We ran LDA on GaAlAsBi (No. 31) and found that its N(E) within ~0.2 eV of E$_F$ is 0.035 states/eV per atom.

We ran vdW-DF-cx on ZnFe2O4 (Imma) and found that its net magnetization is 0.01 μB/atom.